Simulation summary

Calculations on Mo(N(CH3)2)4 adsorbed on Mo(110) precovered with 1.7 N(CH3)2 per nm² (slab area 1.75 × 10⁻¹⁴ cm² per cell) with rev-vdW-DF2 yield a shortest adsorbate-surface Mo-Mo bond length of 2.52 Å, a shortest N–Mo bond length between adsorbate and surface of 2.17 Å, a maximum Mo–N bond distance in the adsorbate of 2.37 Å and a maximum C–N bond distance in the adsorbate of 1.48 Å.
Calculations on Mo(HBr)(NH)Br* on the Mo/N-terminated β-Mo2N(001) surface with rev-vdW-DF2 (remark: the program warned about an electronic state) yield a shortest adsorbate-surface Mo-Mo bond length of 2.62 Å, a shortest Br–Mo bond length between adsorbate and surface of 2.65 Å, a shortest N–Mo bond length between adsorbate and surface of 2.02 Å, a maximum Mo–Br bond distance in the adsorbate of 2.81 Å, a d(Br–H) in the adsorbate of 1.44 Å and a d(Mo–N) in the adsorbate of 1.88 Å.
With rev-vdW-DF2, we obtain for MoF5 adsorbed on Si-terminated Mo3Si(110) (remark: some starts fell apart, so it may be short-lived) a shortest adsorbate-surface Mo-Mo bond length of 2.52 Å, a shortest Mo–Si bond length between adsorbate and surface of 2.87 Å, a shortest F–Mo bond length between adsorbate and surface of 2.13 Å, a shortest F–Si bond length between adsorbate and surface of 1.72 Å and a maximum Mo–F bond distance in the adsorbate of 2.22 Å.